First-principles data

Al₃B₃N₃SbP₂ (#157) by GW (G0W0 from HSE06) -> optical absorption threshold at 10 per micron 3.707 eV, optical reflectance for 589 nm light 22.78 %, index of refraction n for 589 nm light 2.825, optical constant k at λ = 589 nm 0.041, index of refraction n for 193 nm light 2.630, optical constant k at λ = 193 nm 1.798
NbIr2Co (Cmcm) by r2SCAN -> density of states N(E) averaged over approximately E_F ± 0.2 eV 0.503 states/eV per atom
Ca₂SbPO₆ (#63) by r2SCAN -> effective mass of electrons 0.90 m_0
lanthanum cobalt germanide LaCoGe₃ (#107), -1% (001) biaxial strain by r2SCAN -> density of states N(E) averaged over approximately E_F ± 0.2 eV 0.341 states/eV per atom, strain energy per atom 2.565 meV per atom, mean in-plane stress (negative in compression) -2.159 GPa
tantalum monosulfide (#109) by PBEsol -> bulk modulus B 218 GPa
AgCdPS4 (I-4) by SevenNet-0 (machine-learned potential) -> Hill shear modulus 7.46 GPa, VRH Young's modulus 20.23 GPa, elastic stiffness constant C11 28.27 GPa, elastic stiffness constant C12 16.05 GPa, elastic stiffness constant C13 24.65 GPa, elastic stiffness constant C33 40.11 GPa
intermetallic Nb₃WFe₂ (#123) by MACE-MPA-0 (machine-learned potential) -> bulk modulus B 210 GPa
intermetallic CrCd₃ (#221) by PBEsol (remark: not the ground state) -> θ_D from elastic constants 224.2 K
BeSiSb₂ (#39) by TM -> enthalpy of formation 0.1 eV/atom
InAlCl6 (C2) by LDA (remark: doubtful) -> hole effective mass (harmonic mean over directions) 2.276 m_0
carbon disulfide (#194), P = 1.5 GPa by r2SCAN+D4 -> density of states N(E) averaged over approximately E_F ± 0.2 eV 0.583 states/eV per atom
cubic potassium manganese chloride, -3% (111) biaxial strain by SCAN+rVV10 -> net magnetic moment μ 0.0 μ_B/atom
Ti3Pb (Pm-3m) by PET-OMat-S (machine-learned potential) -> atomic volume 19 Å3/atom
rhombohedral Se (R-3), at 1.5 GPa by r2SCAN+D3(BJ) -> effective mass of electrons 0.33 m_0
intermetallic Hf₄Fe₃Co (#123) by vdW-DF-cx -> density of states N(E) averaged over approximately E_F ± 0.2 eV 0.690 states/eV per atom, spin polarisation in the vicinity of the Fermi level 26.95 %, max. atomic spin moment m_s 0.233 μ_B
cobalt manganese boride CoMn₇B₄ (#38) by PET-OMat-S (machine-learned potential) -> Hill shear modulus 126.2 GPa, VRH Young's modulus 317.5 GPa, ν_H 0.258, longitudinal wave speed c_L in a polycrystal 7.121 km s⁻¹, transverse elastic wave velocity in the polycrystal 4.065 km s⁻¹, θ_D from elastic constants 650.9 K